{"compound": "MgRhGa intermetallic", "space_group": "P31m", "method": "r²SCAN", "D(E) averaged from about 0.4 eV below to about 0.4 eV above E_F [states/eV per atom]": 0.378}
{"compound": "scandium tin bismuth nitride Sc4SnBiN2", "space_group": "P-6m2", "system": "neutral antisite scandium on the bismuth sublattice (Sc_Bi), 32-atom supercell", "method": "HSE06", "D(E) averaged from about 0.4 eV below to about 0.4 eV above E_F [states/eV per atom]": 0.383}
{"compound": "tantalum tungsten molybdenum nitride Ta3WMo2N4", "space_group": "P4mm", "system": "neutral molybdenum vacancy (V_Mo) (5-fold site), 40-atom supercell", "method": "r²SCAN", "D(E) averaged from about 0.4 eV below to about 0.4 eV above E_F [states/eV per atom]": 0.358}
{"compound": "tin germanide Sn5Ge7", "space_group": "P2", "system": "neutral germanium vacancy (V_Ge) (site 1 of 4), 24-atom supercell", "method": "HSEsol", "D(E) averaged from about 0.4 eV below to about 0.4 eV above E_F [states/eV per atom]": 0.214}
{"compound": "RuSn2 intermetallic", "space_group": "I4/mcm", "system": "osmium substitutional on ruthenium (Os_Ru), on 1 of 8 sublattice sites", "method": "PBEsol", "D(E) averaged from about 0.4 eV below to about 0.4 eV above E_F [states/eV per atom]": 0.670}
{"compound": "platinum nickel selenide Pt3NiSe8", "space_group": "R-3m", "system": "chlorine substitutional on selenium (Cl_Se) (next to 3 Pt), on 1 of 32 sublattice sites", "method": "HISS", "D(E) averaged from about 0.4 eV below to about 0.4 eV above E_F [states/eV per atom]": 0.166}
{"compound": "titanium nickel telluride TiNi2Te3", "space_group": "P21/m", "system": "neutral antisite titanium on the tellurium sublattice (Ti_Te) (next to 2 Ni and 2 Ti), 24-atom supercell", "method": "HSEsol", "D(E) averaged from about 0.4 eV below to about 0.4 eV above E_F [states/eV per atom]": 0.480}
{"compound": "Rh2ZnGe", "space_group": "Fm-3m", "system": "neutral Ge vacancy, 32-atom cell", "method": "r²SCAN", "D(E) averaged from about 0.4 eV below to about 0.4 eV above E_F [states/eV per atom]": 0.238}
{"compound": "FeB-type ZrGe", "system": "silicon substitutional on germanium (Si_Ge), on 1 of 16 sublattice sites", "method": "PBEsol", "D(E) averaged from about 0.4 eV below to about 0.4 eV above E_F [states/eV per atom]": 0.306}
{"compound": "yttrium scandium gallium nitride Y2ScGaN", "space_group": "P4/mmm", "system": "neutral antisite gallium on the scandium sublattice (Ga_Sc), 30-atom supercell", "method": "HSE06", "D(E) averaged from about 0.4 eV below to about 0.4 eV above E_F [states/eV per atom]": 0.351}
{"compound": "LaPd4Ga", "space_group": "Cmmm", "system": "Sn substituting for Ga, 25% Sn", "method": "LDA", "D(E) averaged from about 0.4 eV below to about 0.4 eV above E_F [states/eV per atom]": 0.392}
{"compound": "tantalum silicide Ta2Si", "space_group": "Pnma", "method": "HSE12s", "D(E) averaged from about 0.4 eV below to about 0.4 eV above E_F [states/eV per atom]": 0.294}